{"formula": "amorphous germanium-silicon-tellurium (20 at.% Ge, 10 at.% Si and 70 at.% Te)", "xc": "a learned potential", "ρ_mass [g/cm^3]": 4.985, "number density of atoms [atoms/nm³]": 28.15, "average coordination number": 2.67}
{"formula": "a-Te₀.₅Ge₀.₃₅Se₀.₁₅", "xc": "r2SCAN+rVV10", "remark": "a learned potential made the glass", "mass density ρm [g/cm^3]": 5.204, "Young's modulus E [GPa]": 22.7, "average coordination number": 2.74, "mean bond length ⟨d⟩ [Å]": 2.606, "formation energy E_f [eV per atom]": 0.00259}
{"formula": "a-Ta₀.₅₃Sc₀.₄₇O₂.₀₃", "xc": "r2SCAN+rVV10", "remark": "a learned potential made the glass", "mass density ρm [g/cm^3]": 6.445, "Young's modulus E [GPa]": 111, "mean number of nearest neighbours around a cation": 5.95, "mean bond length ⟨d⟩ [Å]": 2.046, "formation energy E_f [eV per atom]": -3.35}
{"formula": "amorphous Fe₀.₆₂P₀.₂₂B₀.₁₆ alloy", "xc": "r²SCAN", "remark": "a learned potential made the glass", "mass density ρm [g/cm^3]": 6.608, "average coordination number": 11.1, "mean bond length ⟨d⟩ [Å]": 2.443, "formation energy E_f [eV per atom]": -0.0872}